Simulation summary

At the HSE06 level, Pd substituting for Ti at the TiSi(010)/Si(110) interface (1.59×10¹⁴ atoms/cm²) (remark: another sort of site lies lower; a nearly equal site gives another shift; an idealized interface; the same calculation in r2SCAN failed its lab check) shows an electron barrier change due to interface doping, Φ_Bn(doped) − Φ_Bn(clean) of 0.01 eV.
At the r²SCAN+rVV10 level, Pnma Ni2Ge(100) on P63mc CdSe(11-20) shows a shortest film–substrate distance of 2.37 Å and an interface dipole potential of -0.02 eV.
According to r²SCAN+rVV10, VP(10-10)/LaPd3(110) has a separation work of 2.82 J/m2, a shortest film–substrate distance of 2.29 Å and a contact potential difference V_CPD of 0.76 eV.
According to r²SCAN+rVV10, MoSi2(101)/Y2O3(110) (remark: this method failed a lab check: work of separation) has a separation work of 1.34 J/m2.
At the r²SCAN+rVV10 level, Y2O3(110)/Si(110) shows a separation work of 2.04 J/m2, a shortest film–substrate distance of 1.71 Å and an interface dipole potential of -3.42 eV.
According to r²SCAN+rVV10, ErSb(100)/LaSe(100) has a separation work of 1.51 J/m2, a shortest film–substrate distance of 2.99 Å and a contact potential difference V_CPD of 1.79 eV.
According to r²SCAN+rVV10, Ta(110) bonded to TaN(110) (rock salt type) has a film–substrate separation of 1.61 Å.
According to r²SCAN+rVV10, InGaAs2(112) [zincblende (110)] with a BeTe(110) overlayer (remark: not checked against measurements) has a valence band offset of BeTe with respect to InGaAs2 of -0.34 eV and a conduction band offset of BeTe with respect to InGaAs2 of 1.45 eV.